Al$_{2}$B$_{4}$As$_{3}$PSb$_{2}$ [Cm, #8], uniaxially strained by +3% along [010]
functional: PET-OMat-S (machine-learned potential)
energy relative to the unstrained cell: 6.999 meV/atom
uniaxial stress, positive in tension: 4.096 GPa

indium germanate [Fd$\bar{3}$m, #227], ε$_{biax}$ = -0.75% in the (111) plane
functional: PET-OMAD-S (machine-learned potential)
energy relative to the unstrained cell: 1.050 meV/atom
mean in-plane stress, positive in tension: -2.148 GPa

HfNi$_{2}$Si$_{2}$ [I4/mmm, #139], uniaxial [110] strain of +1%, laterally clamped
functional: PET-OMAD-S (machine-learned potential)
energy relative to the unstrained cell: 0.993 meV/atom
uniaxial stress, positive in tension: 2.359 GPa

TlGaSSe [P3m1, #156], uniaxially strained by +2.25% along [1$\bar{1}$00]
functional: rev-vdW-DF2
energy relative to the unstrained cell: 1.982 meV/atom
uniaxial stress, positive in tension: 1.135 GPa

Cu$_{2}$MnGeS$_{4}$ [I$\bar{4}$2m, #121], ε$_{biax}$ = -1% in the (001) plane
functional: SevenNet-0 (machine-learned potential)
energy relative to the unstrained cell: 0.724 meV/atom
mean in-plane stress, positive in tension: -0.597 GPa

RbVBr$_{3}$ [P6$_{3}$/mmc, #194], uniaxially strained by +0.75% along [1$\bar{1}$00]
functional: MACE-MPA-0 (machine-learned potential)
energy relative to the unstrained cell: 0.133 meV/atom
uniaxial stress, positive in tension: 0.171 GPa

VCoGe [Pnma, #62], -2.4% biaxial strain parallel to (001), zero out-of-plane strain
functional: DFT (PBEsol)
energy relative to the unstrained cell: 22.40 meV/atom
mean in-plane stress, positive in tension: -12.53 GPa

La$_{2}$AsN [P4/mmm, #123], uniaxial [110] strain of +2.4%, laterally clamped
functional: SevenNet-0 (machine-learned potential)
energy relative to the unstrained cell: 6.424 meV/atom
uniaxial stress, positive in tension: 3.339 GPa

Zn$_{7}$S$_{3}$Se$_{4}$ [Imm2, #44], ε$_{biax}$ = -0.5% in the (001) plane
functional: MACE-MPA-0+D3(BJ) (machine-learned potential)
energy relative to the unstrained cell: 0.236 meV/atom
mean in-plane stress, positive in tension: -0.359 GPa

La$_{2}$Pd$_{3}$Au$_{4}$ [Fmmm, #69], -3% biaxial strain parallel to (100), zero out-of-plane strain
functional: PET-OMat-S (machine-learned potential)
energy relative to the unstrained cell: 32.83 meV/atom
mean in-plane stress, positive in tension: -9.337 GPa

Pt$_{4}$Cu$_{3}$Al [I4/mmm, #139], ε$_{biax}$ = +1% in the (001) plane
functional: MACE-MPA-0 (machine-learned potential)
energy relative to the unstrained cell: 1.102 meV/atom
mean in-plane stress, positive in tension: 1.224 GPa

rutile SnO2 [P42/mnm], +3% biaxial strain in the (100) plane, other dimensions held
functional: rigid-ion Morse (force field)
energy relative to the unstrained cell: 30.86 meV/atom
mean in-plane stress, positive in tension: 12.85 GPa